When Mg2Be2ZnTe5 (R3m) (under an applied pressure of 0.5 GPa) is calculated with r2SCAN meta-GGA, the density of electronic states g(E) within roughly 0.2 eV on either side of the Fermi level is 0.209 states/eV per atom.
We ran r2SCAN meta-GGA on Hf3PAs (Cmcm) and found that its Debye temperature from elastic constants is 274.2 K.
When Bi2Sb2STe5 (R3m) (uniaxially strained by +2% along [11-20], zero transverse strain) is calculated with HSE06+D3, the calculated E_gap is 0.7 eV.
When InGeBi (Cm) (using the InGeSb cell parameters) is calculated with OFR2, the density of electronic states g(E) within roughly 0.2 eV on either side of the Fermi level is 0.399 states/eV per atom.
When FeMg6Ge2 (P-62m) (-1.5% biaxial strain parallel to (11-20)) is calculated with HSE03, the net spin moment is 0.3 μ_B/atom.
We ran DFT (PBEsol) on Fe4Pd4Ni (I4/mmm) and found that its average volume per atom is 13 Å3/atom.
When InAuAs2 (C2/m) (+0.8% biaxial strain in the (001) plane) is calculated with r2SCAN meta-GGA, the maximum first-shell bond length around arsenic is 2.549 Å and the out-of-plane strain ε⊥ for the (001) orientation is -0.866 %.
When MgY2SnO6 (P-6m2) (using the MgSc2SnO6 cell parameters) is calculated with HSE06 hybrid DFT, the calculated E_gap is 2.3 eV.
We ran r2SCAN meta-GGA on Y3NiCd2 (P-3m1) (using the Y3PtCd2 cell parameters) and found that its mean NN distance is 3.099 Å and its mean distance between the nickel site and the 8 closest atoms is 3.114 Å.
We ran MACE-MPA-0 (machine-learned potential) on CrFe3 (P6_3/mmc) and found that its lowest optical phonon frequency at Γ (imaginary shown as negative) is 70.12 cm⁻¹.
When Ni9ZnBi2 (P4/mmm) (on the lattice of Ni9ZnSb2) is calculated with DFT (PBEsol), the transverse sound velocity vt of the polycrystalline aggregate is 2.708 km/s and the Debye temperature from elastic constants is 395.9 K.
We ran evGW0@r2SCAN on Cs2Hg2Br2I3Cl (Pm) (+1.6% uniaxial strain along [001]) (remark: doubtful: the cell may not be fully relaxed) and found that its calculated E_gap is 4.2 eV.
When Cd6SnS3Se4 (Cm) is calculated with PET-OMAD-S (machine-learned potential), the average volume per atom is 22 Å3/atom.
We ran r2SCAN+D3(BJ) on SiSeS (Pbcm) (Pbcm ordered phase, 67% dissimilar pairs) and found that its ΔEf is -0.7 eV per atom.
We ran rVV10 on Fe6Co (R-3m) (remark: without LO-TO splitting) and found that its highest phonon wavenumber at q = 0 (without LO–TO splitting) is 295 cm⁻¹.
We ran DFT (PBEsol) on iridium monoboride (Cmcm) (-1.5% biaxial strain parallel to (010)) and found that its average volume per atom is 11 Å3/atom.
When a sheet of Sn2SeTe (strained +1% along both in-plane axes) is calculated with HSE12s, the CBM depth below vacuum is 3.3 eV.
When In3Al3Se2Te4 (Cm) (+0.5% biaxial strain parallel to (001)) is calculated with HSE06+D3, the average volume per atom is 33 Å3/atom.
When lanthanum cobaltite (Imma) is calculated with r2SCAN-L, the maximum local spin moment is 0.099 Bohr magnetons.
We ran WC on cadmium oxide (P6_3mc) (under an applied pressure of 16 GPa) and found that its calculated E_gap is 0.0 eV. As measured, CdO (Fm-3m) at ambient pressure has an optical gap of 2.1 eV (mostly optical data, may exceed electronic gap).
When VPt3S3Se5 (P3m1) is calculated with MS0, the density of electronic states g(E) within roughly 0.4 eV on either side of the Fermi level is 0.211 states/eV per atom, the spin polarization around the Fermi energy is 52.17 % and the maximum local spin moment is 1.641 Bohr magnetons.
We ran PET-MAD-S 1.6 (machine-learned potential) on Ag2HgSiSe2Te2 (Pm) and found that its compression modulus is 42 GPa.
We ran DFT-LDA on CsCl-type SrTe (Pm-3m) (at 1 GPa) (remark: doubtful: the gap is so narrow that the bands may be inverted) and found that its hole effective mass (harmonic mean over directions) is 0.253 m_0.
We ran DFT (PBEsol) on Cd4SnSe5 (I4/mmm) (+0.75% [110] uniaxial strain) and found that its density of electronic states g(E) within roughly 0.2 eV on either side of the Fermi level is 0.172 states/eV per atom, its strain-induced change in total energy is 0.309 meV/atom and its longitudinal stress in uniaxial tension (+) or compression (−) is 0.714 GPa.